Simulation summary

formula; space group; system; method; result
Hf5C2Ge2Sn; No. 160; -; r2SCAN; volume 20 Å³/atom
Na2MnCl4; No. 55; uniaxial [001] strain of +3%; WC; largest spin moment on one atom 4.355 μB
CdIn2Se2Te2; No. 5; uniaxial [100] strain of +3%; SevenNet-l3i5 (machine-learned potential); volume 35 Å³/atom
GaTaN2O; No. 12; -; PBEsol; calculated smallest direct gap 1.209 eV